Simulation summary

At the r2SCAN+rVV10 level, hexafluoroacetylacetone (enol) adsorbed on amorphous SiO2 with 4.1 F per nm² (not dissociated, surface concentration 0.69E14 cm-2) (remark: not checked against measurements; one small patch, and a learned potential made the glass; the surface is metastable, as it has a lower form) shows an adsorption energy (negative if bound) of -0.88 eV.

At the rev-vdW-DF2//r2SCAN+rVV10 level, SiH3(NEt2) adsorbed on bare Si(100), with buckled dimers (p(2×2)) (not dissociated, surface concentration 0.85E14 cm-2) (remark: the same calculation in r2SCAN+rVV10 missed its lab check; at best metastable, as a reacted form is lower in r2SCAN+rVV10) shows an adsorption energy (negative if bound) of -1.58 eV.

At the r2SCAN+rVV10 level, adsorbed O₂ on a fluorinated monoclinic HfO₂ (-111) surface carrying 18.3 F atoms per nm² (not dissociated, surface concentration 0.76E14 cm-2) (remark: not checked against measurements; the surface is metastable, as it has a lower form) shows an adsorption energy (negative if bound) of -0.18 eV.

According to RPBE//rev-vdW-DF2, atomic Cl on N-precovered Mo(110) (8.0 N/nm²) (slab cell with a surface area of 1.12 nm²) (remark: the same calculation in rev-vdW-DF2 missed its lab check on clean surfaces) has an adsorption energy (negative if bound) of -2.62 eV and a change in adsorption energy from the clean surface (positive if weaker) of 1.22 eV.

According to r2SCAN+rVV10, the SF₆/α-Al₂O₃(0001) adsorption system, bare surface (not dissociated, surface concentration 0.73E14 cm-2) (remark: not checked against measurements) has an adsorption energy (negative if bound) of -0.47 eV.

At the RPA+rSE@PBEsol//r2SCAN+rVV10 level, AlCl3 adsorbed on bare monoclinic ZrO2(-111) (coverage 0.75 per nm², intact) (remark: not checked against measurements; counts from the monomer, though the vapour can be largely dimers; at best metastable, as a reacted form is lower in r2SCAN+rVV10) shows an adsorption energy (negative if bound) of -3.39 eV.

According to vdW-DF2, CO on W(110) with one threefold-hollow O per two surface W atoms in a (2×1) arrangement (not dissociated, surface concentration 0.88E14 cm-2) (remark: not checked against measurements) has an adsorption energy (negative if bound) of -0.91 eV.

According to vdW-DF2, 3-hexyne adsorbed on TiN(111), with a full layer of NH in the places of the next N (not dissociated, surface concentration 0.68E14 cm-2) (remark: not checked against measurements; an idealized termination) has an adsorption energy (negative if bound) of -0.52 eV.